Simulation summary

Compound, Space group, Functional, Result, experiment
zinc carbodiimide (ZnCN2), Cmc21, r2SCAN, density ρ 3.34 g cm⁻³; signed distance to the hull of all other phases (positive above) 14 meV/atom, -
zirconium monosilicide (ZrSi), Fm-3m, r2SCAN, density ρ 5.02 g cm⁻³; signed distance to the hull of all other phases (positive above) 231 meV/atom; E_coh 5.92 eV per atom; DOS at EF 0.20 per eV per atom, "ZrSi (B27 orthorhombic, Pnma): density 5.56 g/cm³"
ScZr3S6, C2/m, r2SCAN, density ρ 4.09 g cm⁻³; signed distance to the hull of all other phases (positive above) 9 meV/atom; E_coh 5.82 eV per atom; DOS at EF 0.48 per eV per atom, -
Cs3ScGe3Cl12, R3m, r2SCAN+rVV10, density ρ 3.02 g cm⁻³; signed distance to the hull of all other phases (positive above) 41 meV/atom; E_coh 3.57 eV per atom, -
KInSbH, P3m1, r2SCAN, density ρ 4.09 g cm⁻³; signed distance to the hull of all other phases (positive above) -15 meV/atom; E_coh 2.44 eV per atom, -
TlAlTe2, I-42d, r2SCAN+rVV10, density ρ 6.00 g cm⁻³; signed distance to the hull of all other phases (positive above) 84 meV/atom; E_coh 3.24 eV per atom, -
MgAl3ZrN5, R3m, r2SCAN, density ρ 3.91 g cm⁻³; signed distance to the hull of all other phases (positive above) 88 meV/atom; E_coh 5.75 eV per atom, -
K3SbSe3S, Cc, r2SCAN+rVV10, density ρ 3.44 g cm⁻³; signed distance to the hull of all other phases (positive above) 2 meV/atom; E_coh 3.13 eV per atom, -